DFT results

Formula  Space group  Functional  Remark  Formation energy per atom [eV per atom]  measured
NbAl3  P4/mmm  hybrid DFT (HSE06)  -  -0.19  NbAl3 (I4/mmm): formation enthalpy = -28.4 kcal/mol, or -0.308 eV/atom (298 K)
Zn4Se3Te  Pmm2  PET-OMat-S (machine-learned potential)  -  -0.64  -
ScZrSnN  P63mc  DFT (r2SCAN)  -  -1.34  -
Zr2TiNbGe2  P-4m2  BEEF-vdW  doubtful: it includes the strain energy of another functional's geometry  -0.70  -